Relaxed structures from a DFT study of Si2H6 adsorbed on Si-terminated CoSi2(111) precovered with 0.7 iPr-dad per nm²

They can include metastable forms and reference structures, such as a clean host or a free molecule. Learned potentials proposed many of the starting structures, and made any amorphous part.

A slab (C8Co48H22N2Si98), relaxed in rev-vdW-DF2 with the first 72 atoms held:
178
Lattice="13.1029 0 0 -6.5515 11.3475 0 0 0 30" pbc="T T F"
Si 4.368 0 6
Si 10.919 0 6
Si 1.092 1.891 6
Si 7.643 1.891 6
Si -2.184 3.783 6
Si 4.368 3.783 6
Si 1.092 5.674 6
Si 7.643 5.674 6
Si -2.184 7.565 6
Si 4.368 7.565 6
Si -5.46 9.456 6
Si 1.092 9.456 6
Co 2.184 0 6.772
Co 8.735 0 6.772
Co -1.092 1.891 6.772
Co 5.46 1.891 6.772
Co 2.184 3.783 6.772
Co 8.735 3.783 6.772
Co -1.092 5.674 6.772
Co 5.459 5.674 6.772
Co -4.368 7.565 6.772
Co 2.184 7.565 6.772
Co -1.092 9.456 6.772
Co 5.459 9.456 6.772
Si 0 0 7.544
Si 6.551 0 7.544
Si 3.276 1.891 7.544
Si 9.827 1.891 7.544
Si 0 3.783 7.544
Si 6.551 3.783 7.544
Si -3.276 5.674 7.544
Si 3.276 5.674 7.544
Si 0 7.565 7.544
Si 6.551 7.565 7.544
Si -3.276 9.456 7.544
Si 3.276 9.456 7.544
Si 2.184 0 9.088
Si 8.735 0 9.088
Si -1.092 1.891 9.088
Si 5.46 1.891 9.088
Si 2.184 3.783 9.088
Si 8.735 3.783 9.088
Si -1.092 5.674 9.088
Si 5.459 5.674 9.088
Si -4.368 7.565 9.088
Si 2.184 7.565 9.088
Si -1.092 9.456 9.088
Si 5.459 9.456 9.088
Co 0 0 9.861
Co 6.551 0 9.861
Co 3.276 1.891 9.861
Co 9.827 1.891 9.861
Co 0 3.783 9.861
Co 6.551 3.783 9.861
Co -3.276 5.674 9.861
Co 3.276 5.674 9.861
Co 0 7.565 9.861
Co 6.551 7.565 9.861
Co -3.276 9.456 9.861
Co 3.276 9.456 9.861
Si 4.368 0 10.633
Si 10.919 0 10.633
Si 1.092 1.891 10.633
Si 7.643 1.891 10.633
Si -2.184 3.783 10.633
Si 4.368 3.783 10.633
Si 1.092 5.674 10.633
Si 7.643 5.674 10.633
Si -2.184 7.565 10.633
Si 4.368 7.565 10.633
Si -5.46 9.456 10.633
Si 1.092 9.456 10.633
Si 6.549 0.001 12.184
Si 3.286 1.869 12.185
Si 9.84 1.91 12.185
Si -0.001 3.787 12.184
Si 6.547 3.783 12.18
Si -3.262 5.69 12.188
Si 3.258 5.671 12.188
Si -0.005 7.566 12.18
Si 6.548 7.561 12.177
Si -3.262 9.438 12.184
Si 3.257 9.457 12.186
Si 6.549 11.346 12.18
Co 10.916 -0.001 12.929
Co 1.093 1.89 12.916
Co 7.648 1.898 12.923
Co 4.36 3.776 12.929
Co 7.644 5.673 12.921
Co 4.363 7.566 12.925
Co 7.643 9.452 12.921
Co -2.169 3.809 12.96
Co 1.067 5.677 12.959
Co -2.157 7.562 13.004
Co 1.065 9.461 12.955
Co -2.169 11.32 12.965
Si 8.734 0.011 13.701
Si -1.09 1.893 13.704
Si 5.463 1.888 13.704
Si 2.179 3.778 13.704
Si 8.739 3.794 13.706
Si 5.454 5.672 13.701
Si -4.367 7.564 13.69
Si 2.177 7.568 13.699
Si 5.452 9.454 13.705
Si -4.365 11.338 13.687
Si -1.089 5.674 13.816
Si -1.088 9.449 13.819
Si 1.089 1.875 15.218
Si 7.652 1.903 15.227
Si 4.369 3.78 15.237
Si 7.628 5.672 15.225
Si 4.378 7.566 15.235
Si 7.594 9.456 15.216
Si 4.373 11.336 15.238
Si -2.172 3.797 15.275
Si 1.095 5.681 15.268
Si -2.16 7.563 15.316
Si 1.092 9.487 15.262
Si -2.183 11.328 15.281
Co 8.753 0.011 16.002
Co 5.458 1.888 16
Co 11.998 1.873 16.003
Co 2.181 3.782 16.003
Co 8.731 3.776 16.007
Co 5.463 5.671 16.007
Co -4.369 7.575 15.97
Co 2.197 7.573 15.989
Co 5.449 9.449 16.019
Co -4.379 11.344 15.98
Co -1.075 5.653 16.213
Co -1.069 9.435 16.23
Si 0.025 3.682 16.648
Si 0.002 -0.001 16.692
Si 6.612 0.062 16.654
Si 3.263 1.895 16.665
Si 9.824 1.89 16.705
Si 6.55 3.781 16.69
Si 3.296 5.675 16.659
Si 9.748 5.662 16.654
Si 0.112 7.609 16.736
Si 6.56 7.56 16.696
Si -3.373 9.475 16.671
Si 3.275 9.456 16.7
N -0.515 6.651 18.137
N -2.202 9.357 18.076
H 1.254 5.566 18.348
H 4.546 0.069 18.369
C -1.684 7.013 18.837
C -2.406 8.144 18.809
C 0.492 5.972 19.033
C -2.095 10.532 19.022
H 7.624 5.773 19.103
H 7.627 1.874 19.175
H -0.75 4.172 19.217
H 0.065 10.307 19.257
H -4.259 10.703 19.265
H 1.624 7.805 19.357
H -3.305 8.136 19.433
H -2.072 6.225 19.488
C -0.096 4.811 19.832
C 1.159 6.999 19.945
C -0.841 10.406 19.877
C -3.348 10.717 19.882
H 5.534 2.86 19.956
Si 7.007 2.768 20.198
H 0.73 4.184 20.199
Si 8.005 4.891 20.246
H 9.494 4.722 20.253
H 3.258 0.353 20.373
H 1.948 6.511 20.536
H -0.906 9.529 20.538
H -0.729 11.3 20.508
H 0.43 7.44 20.642
H -0.668 5.154 20.707
H -3.431 9.956 20.672
H 7.208 2.142 21.546
H 7.629 5.583 21.52

A slab (C8Co48H22N2Si98), relaxed in rev-vdW-DF2 with the first 72 atoms held:
178
Lattice="13.1029 0 0 -6.5515 11.3475 0 0 0 30" pbc="T T F"
Si 4.368 0 6
Si 10.919 0 6
Si 1.092 1.891 6
Si 7.643 1.891 6
Si -2.184 3.783 6
Si 4.368 3.783 6
Si 1.092 5.674 6
Si 7.643 5.674 6
Si -2.184 7.565 6
Si 4.368 7.565 6
Si -5.46 9.456 6
Si 1.092 9.456 6
Co 2.184 0 6.772
Co 8.735 0 6.772
Co -1.092 1.891 6.772
Co 5.46 1.891 6.772
Co 2.184 3.783 6.772
Co 8.735 3.783 6.772
Co -1.092 5.674 6.772
Co 5.459 5.674 6.772
Co -4.368 7.565 6.772
Co 2.184 7.565 6.772
Co -1.092 9.456 6.772
Co 5.459 9.456 6.772
Si 0 0 7.544
Si 6.551 0 7.544
Si 3.276 1.891 7.544
Si 9.827 1.891 7.544
Si 0 3.783 7.544
Si 6.551 3.783 7.544
Si -3.276 5.674 7.544
Si 3.276 5.674 7.544
Si 0 7.565 7.544
Si 6.551 7.565 7.544
Si -3.276 9.456 7.544
Si 3.276 9.456 7.544
Si 2.184 0 9.088
Si 8.735 0 9.088
Si -1.092 1.891 9.088
Si 5.46 1.891 9.088
Si 2.184 3.783 9.088
Si 8.735 3.783 9.088
Si -1.092 5.674 9.088
Si 5.459 5.674 9.088
Si -4.368 7.565 9.088
Si 2.184 7.565 9.088
Si -1.092 9.456 9.088
Si 5.459 9.456 9.088
Co 0 0 9.861
Co 6.551 0 9.861
Co 3.276 1.891 9.861
Co 9.827 1.891 9.861
Co 0 3.783 9.861
Co 6.551 3.783 9.861
Co -3.276 5.674 9.861
Co 3.276 5.674 9.861
Co 0 7.565 9.861
Co 6.551 7.565 9.861
Co -3.276 9.456 9.861
Co 3.276 9.456 9.861
Si 4.368 0 10.633
Si 10.919 0 10.633
Si 1.092 1.891 10.633
Si 7.643 1.891 10.633
Si -2.184 3.783 10.633
Si 4.368 3.783 10.633
Si 1.092 5.674 10.633
Si 7.643 5.674 10.633
Si -2.184 7.565 10.633
Si 4.368 7.565 10.633
Si -5.46 9.456 10.633
Si 1.092 9.456 10.633
Si 0.005 0.001 12.184
Si 6.529 0.004 12.185
Si 3.279 1.887 12.18
Si 9.803 1.89 12.185
Si 0.007 3.765 12.188
Si 6.554 3.78 12.183
Si -3.272 5.669 12.179
Si 3.285 5.656 12.186
Si 0 7.558 12.177
Si 6.562 7.585 12.185
Si -3.267 9.476 12.188
Si 3.276 9.454 12.179
Co 10.918 0.001 12.915
Co 10.917 3.773 12.93
Co 1.094 5.669 12.926
Co 7.647 5.679 12.922
Co -2.183 7.563 12.92
Co 4.368 7.561 12.927
Co 1.089 9.454 12.92
Co 4.352 0.022 13.005
Co 1.108 1.87 12.96
Co 7.613 1.891 12.966
Co 4.386 3.76 12.955
Co -5.443 9.482 12.96
Si 12.01 1.885 13.704
Si 2.19 3.777 13.7
Si 8.732 3.783 13.71
Si -1.09 5.668 13.704
Si 5.47 5.677 13.699
Si -4.359 7.573 13.702
Si 2.185 7.556 13.704
Si -1.092 9.456 13.689
Si 5.46 9.459 13.701
Si 2.175 11.345 13.687
Si 2.183 0.002 13.817
Si 5.453 1.891 13.82
Si 10.916 3.782 15.239
Si 1.087 5.681 15.236
Si 7.651 5.684 15.225
Si -2.178 7.549 15.225
Si 4.353 7.564 15.235
Si 1.117 9.414 15.215
Si 4.355 11.336 15.217
Si 4.355 0.02 15.317
Si 1.098 1.896 15.269
Si 7.628 1.883 15.282
Si 4.395 3.797 15.262
Si -5.451 9.474 15.274
Co -1.089 1.887 16.003
Co 2.185 3.796 15.992
Co 8.735 3.78 16.009
Co -1.097 5.675 16.012
Co 5.459 5.694 15.999
Co 2.183 7.552 16.019
Co 8.734 7.556 16.001
Co 5.45 9.436 15.999
Co -1.082 9.46 15.967
Co 2.187 11.335 15.979
Co 2.159 0.001 16.218
Co 5.432 1.901 16.231
Si 6.452 11.317 16.649
Si 9.839 1.88 16.665
Si 3.26 2.007 16.738
Si -0.008 3.799 16.661
Si 6.575 3.869 16.657
Si 3.277 5.673 16.701
Si 9.824 5.673 16.702
Si -0.008 7.57 16.693
Si 6.551 7.56 16.687
Si -3.246 9.379 16.654
Si 3.275 9.457 16.692
Si 0.064 11.271 16.668
N 5.936 0.883 18.076
N 2.746 0.977 18.137
H 7.641 2.057 18.343
H 0.925 1.972 18.354
C 4.991 0.106 18.819
C 3.65 0.154 18.841
C 1.657 1.511 19.036
C 6.917 1.558 19.008
H -1.972 7.731 18.993
H 5.643 3.317 19.231
H -5.834 10.884 19.215
H 1.568 11.099 19.26
H 2.681 3.405 19.363
H 7.91 5.858 19.393
H -1.115 10.681 19.453
H -3.385 10.775 19.5
H 7.451 8.24 19.658
C 0.944 0.42 19.832
C 7.695 0.562 19.872
C 2.219 2.597 19.95
C 6.212 2.61 19.856
H -0.012 0.822 20.199
Si 8.198 7.072 20.217
H 8.533 1.092 20.349
Si -2.607 7.535 20.331
H 6.956 3.186 20.427
H 1.405 3.035 20.548
H 5.516 2.14 20.567
H 2.97 2.183 20.64
H 1.526 0.095 20.709
H 7.078 0.13 20.673
H -1.895 6.436 21.052
H -2.414 8.799 21.118
H 7.701 6.827 21.609

A slab (C8Co48H22N2Si98), relaxed in rev-vdW-DF2 with the first 72 atoms held:
178
Lattice="13.1029 0 0 -6.5515 11.3475 0 0 0 30" pbc="T T F"
Si 4.368 0 6
Si 10.919 0 6
Si 1.092 1.891 6
Si 7.643 1.891 6
Si -2.184 3.783 6
Si 4.368 3.783 6
Si 1.092 5.674 6
Si 7.643 5.674 6
Si -2.184 7.565 6
Si 4.368 7.565 6
Si -5.46 9.456 6
Si 1.092 9.456 6
Co 2.184 0 6.772
Co 8.735 0 6.772
Co -1.092 1.891 6.772
Co 5.46 1.891 6.772
Co 2.184 3.783 6.772
Co 8.735 3.783 6.772
Co -1.092 5.674 6.772
Co 5.459 5.674 6.772
Co -4.368 7.565 6.772
Co 2.184 7.565 6.772
Co -1.092 9.456 6.772
Co 5.459 9.456 6.772
Si 0 0 7.544
Si 6.551 0 7.544
Si 3.276 1.891 7.544
Si 9.827 1.891 7.544
Si 0 3.783 7.544
Si 6.551 3.783 7.544
Si -3.276 5.674 7.544
Si 3.276 5.674 7.544
Si 0 7.565 7.544
Si 6.551 7.565 7.544
Si -3.276 9.456 7.544
Si 3.276 9.456 7.544
Si 2.184 0 9.088
Si 8.735 0 9.088
Si -1.092 1.891 9.088
Si 5.46 1.891 9.088
Si 2.184 3.783 9.088
Si 8.735 3.783 9.088
Si -1.092 5.674 9.088
Si 5.459 5.674 9.088
Si -4.368 7.565 9.088
Si 2.184 7.565 9.088
Si -1.092 9.456 9.088
Si 5.459 9.456 9.088
Co 0 0 9.861
Co 6.551 0 9.861
Co 3.276 1.891 9.861
Co 9.827 1.891 9.861
Co 0 3.783 9.861
Co 6.551 3.783 9.861
Co -3.276 5.674 9.861
Co 3.276 5.674 9.861
Co 0 7.565 9.861
Co 6.551 7.565 9.861
Co -3.276 9.456 9.861
Co 3.276 9.456 9.861
Si 4.368 0 10.633
Si 10.919 0 10.633
Si 1.092 1.891 10.633
Si 7.643 1.891 10.633
Si -2.184 3.783 10.633
Si 4.368 3.783 10.633
Si 1.092 5.674 10.633
Si 7.643 5.674 10.633
Si -2.184 7.565 10.633
Si 4.368 7.565 10.633
Si -5.46 9.456 10.633
Si 1.092 9.456 10.633
Si 3.271 1.887 12.183
Si 9.837 1.873 12.187
Si 0.012 3.77 12.188
Si 6.552 3.78 12.179
Si -3.272 5.671 12.179
Si 3.289 5.696 12.184
Si 0 7.559 12.18
Si 6.557 7.587 12.184
Si -3.297 9.46 12.188
Si 3.274 9.452 12.182
Si -6.549 11.342 12.18
Si -0.023 11.345 12.187
Co 7.645 1.887 12.927
Co -2.181 3.779 12.924
Co 4.366 3.785 12.916
Co 1.101 5.673 12.931
Co 7.642 5.676 12.919
Co -2.184 7.565 12.92
Co 1.083 9.453 12.924
Co 1.102 1.869 12.959
Co 4.382 7.593 12.969
Co -5.471 9.479 13.005
Co -2.214 11.346 12.959
Co 4.379 11.318 12.954
Si 5.455 1.892 13.701
Si 12.013 1.883 13.699
Si 2.189 3.782 13.706
Si 8.741 3.776 13.699
Si -1.089 5.67 13.703
Si 5.464 5.681 13.691
Si -4.368 7.564 13.687
Si 2.185 7.569 13.714
Si -1.104 9.453 13.706
Si 2.176 11.338 13.694
Si 2.183 0.003 13.814
Si 5.464 9.461 13.823
Si 7.649 1.901 15.237
Si -2.188 3.791 15.236
Si 4.382 3.788 15.217
Si 7.667 5.631 15.214
Si 1.093 5.678 15.24
Si -2.17 7.553 15.223
Si 1.077 9.454 15.226
Si 4.348 0.002 15.275
Si 1.084 1.889 15.269
Si 4.381 7.575 15.283
Si -5.47 9.477 15.318
Si 4.342 11.331 15.26
Co 8.715 0.008 15.991
Co 5.478 1.889 15.999
Co 11.998 1.896 15.99
Co 2.183 3.779 16.003
Co 8.744 3.776 16.008
Co -1.091 5.679 16.009
Co 5.466 5.665 15.983
Co 2.183 7.564 16.015
Co 8.727 7.557 15.967
Co -1.087 9.454 16.011
Co 2.193 0.021 16.21
Co 5.463 9.484 16.237
Si 3.348 1.964 16.649
Si 13.008 0.073 16.741
Si 9.828 1.89 16.687
Si -0.011 3.798 16.665
Si 6.552 3.785 16.693
Si -3.277 5.684 16.681
Si 3.277 5.657 16.669
Si 6.587 7.47 16.67
Si -0.001 7.566 16.709
Si -3.227 9.389 16.655
Si 3.19 9.48 16.656
Si 0.003 11.345 16.697
N 1.049 0.005 18.142
N 6.1 8.537 18.079
H 1.087 2.08 18.356
H 4.235 7.644 18.35
C 7.247 8.97 18.818
C -5.234 10.159 18.843
C 1.126 1.216 19.039
C 5.028 8.023 19.014
H 7.48 1.885 19.11
H 10.856 3.85 19.137
H 3.308 1.065 19.218
H 4.144 10.007 19.236
H 5.997 6.081 19.266
H 12.076 1.257 19.364
H 7.7 8.195 19.446
H -4.359 10.217 19.496
C 2.426 1.299 19.836
H 8.913 5.099 19.918
C 5.506 6.854 19.878
C 4.47 9.16 19.861
C -0.097 1.265 19.953
H 9.353 0.739 20.171
Si 8.474 1.949 20.223
H 2.545 2.329 20.206
Si 9.777 3.902 20.17
H 4.63 6.391 20.358
H 3.599 8.806 20.432
H -0.079 2.191 20.548
H -0.107 0.41 20.646
H 5.225 9.528 20.573
H 2.424 0.631 20.71
H 6.191 7.173 20.677
H 7.728 1.916 21.522
H 10.428 4.077 21.509
